Calculated properties

cubic CuPd (Pm-3m, No. 221), tensile loading in the [100] direction, uniaxial stress state | r²SCAN (remark: past the first instability in r2SCAN) | volume change at 3.1% tensile strain: 0.3 % | volume change at 3.8% tensile strain: 0.3 % | volume change at 4.4% tensile strain: 0.4 % | volume change at 5% tensile strain: 0.4 % | volume change at 5.6% tensile strain: 0.4 % | volume change at 6.2% tensile strain: 0.5 %
hexagonal NbSi2 (niobium disilicide) (P6_222, No. 180), V_Si–O complex, nearest neighbors of O: 1 Si | r²SCAN | q_Bader(O): -1.48 e | V_Bader(O): 11.3 Å^3
SiH2F2 adsorbed on Si-terminated Mo5Si3(110) | detailed balance with unit sticking on r2SCAN+rVV10//rev-vdW-DF2 (remark: the same calculation in rev-vdW-DF2 missed its lab check on binding energies) | log10(kd/s⁻¹) for desorption at 200 °C: 2.3 | log10(kd/s⁻¹) for desorption at 300 °C: 4.8 | log10(kd/s⁻¹) for desorption at 400 °C: 6.5
a-In-Zn-O (In:Zn = 2:1) containing an O_i defect, site hosting a peroxo group at defect charge 0, each O bound to two In (2.21, 2.37 Å for one and 2.18, 2.18 Å for the other), Fermi level at the bottom of the conduction band, with respect to 1/2 O2 | HSE (remark: a learned potential made the glass; not checked against measurements, and a related check on crystals missed; one site in one model; includes a lasting rearrangement of the glass) | formation energy in charge state 0: 0.66 eV | formation energy in charge state -2: -0.50 eV